Simulation summary

DFT-r2SCAN predicts that Hf₃Te₂ in I4/mmm has a ρ(300 K) for 8 nm × 8 nm wire from r2SCAN of 60.5 μΩ·cm.
DFT-r2SCAN predicts that HfReSi in P-62m has a ρ(300 K) for 8 nm × 8 nm wire from r2SCAN of 39.0 μΩ·cm.
DFT-r2SCAN predicts that La₅Ru₂ in C2/c has a ρ(300 K) for 8 nm × 8 nm wire from r2SCAN of 238.2 μΩ·cm.
DFT-r2SCAN predicts that epsilon-Ag₃Sn in Pmmn has a ρ(300 K) for 8 nm × 8 nm wire from r2SCAN of 20.2 μΩ·cm.
DFT-r2SCAN gives LiMg₃Pb₂ in Pn-3m a ρ(300 K) for 8 nm × 8 nm wire from r2SCAN of 64.4 μΩ·cm.
DFT-r2SCAN predicts that P₃SeY₄ in I4/mmm has a ρ(300 K) for 8 nm × 8 nm wire from r2SCAN of 35.4 μΩ·cm.
DFT-r2SCAN gives La2CuGa in Amm2 a ρ(300 K) for 8 nm × 8 nm wire from r2SCAN of 98.7 μΩ·cm.
DFT-r2SCAN predicts that Li₂Pt₂Th in R-3m has a ρ(300 K) for 8 nm × 8 nm wire from r2SCAN of 26.7 μΩ·cm.
DFT-r2SCAN gives HfVB4 in P6/mmm a ρ(300 K) for 8 nm × 8 nm wire from r2SCAN of 17.2 μΩ·cm.
DFT-r2SCAN predicts that CsPb₁₂ in I4/mmm has a ρ(300 K) for 8 nm × 8 nm wire from r2SCAN of 106.8 μΩ·cm.
DFT-r2SCAN gives CsCl-type HfRu a ρ(300 K) for 8 nm × 8 nm wire from r2SCAN of 36.8 μΩ·cm.
DFT-r2SCAN predicts that HfN₄Zr₅ in C2/m has a ρ(300 K) for 8 nm × 8 nm wire from r2SCAN of 43.2 μΩ·cm.
DFT-r2SCAN gives C₄NbTi₄ in C2/m a ρ(300 K) for 8 nm × 8 nm wire from r2SCAN of 35.7 μΩ·cm.
DFT-r2SCAN gives HfN₄Zr₃ in R-3m a ρ(300 K) for 8 nm × 8 nm wire from r2SCAN of 25.0 μΩ·cm.
DFT-r2SCAN predicts that P₄SSc₅ in I4/m has a ρ(300 K) for 8 nm × 8 nm wire from r2SCAN of 31.5 μΩ·cm.
DFT-r2SCAN gives La₃Mg₇Tl₄ in Immm a ρ(300 K) for 8 nm × 8 nm wire from r2SCAN of 62.2 μΩ·cm.
DFT-r2SCAN predicts that LaZn₂ in Imma has a ρ(300 K) for 8 nm × 8 nm wire from r2SCAN of 93.4 μΩ·cm.
DFT-r2SCAN gives AsCu in P6₃/mmc a ρ(300 K) for 8 nm × 8 nm wire from r2SCAN of 25.5 μΩ·cm.
DFT-r2SCAN predicts that RuZn₅ in P-62m has a ρ(300 K) for 8 nm × 8 nm wire from r2SCAN of 20.8 μΩ·cm.
DFT-r2SCAN predicts that Pt5InP in P4/mmm has a ρ(300 K) for 8 nm × 8 nm wire from r2SCAN of 35.1 μΩ·cm.
DFT-r2SCAN gives Cu₄InMg in F-43m a ρ(300 K) for 8 nm × 8 nm wire from r2SCAN of 20.3 μΩ·cm.
DFT-r2SCAN predicts that N₄Sc₄Zr in C2/m has a ρ(300 K) for 8 nm × 8 nm wire from r2SCAN of 30.7 μΩ·cm.
DFT-r2SCAN predicts that N₄Y₃Zr in Cmmm has a ρ(300 K) for 8 nm × 8 nm wire from r2SCAN of 34.1 μΩ·cm.
DFT-r2SCAN gives GeNiPd in P4/nmm a ρ(300 K) for 8 nm × 8 nm wire from r2SCAN of 47.7 μΩ·cm.
DFT-r2SCAN predicts that Mg₂NiSc in Cmcm has a ρ(300 K) for 8 nm × 8 nm wire from r2SCAN of 31.8 μΩ·cm.
DFT-r2SCAN predicts that Sc3SbTe2 in P-3m1 has a ρ(300 K) for 8 nm × 8 nm wire from r2SCAN of 58.1 μΩ·cm.
DFT-r2SCAN predicts that Cd₂Pt₃ in P4/m has a ρ(300 K) for 8 nm × 8 nm wire from r2SCAN of 29.2 μΩ·cm.
DFT-r2SCAN predicts that CuNiSc in Pnma has a ρ(300 K) for 8 nm × 8 nm wire from r2SCAN of 22.8 μΩ·cm.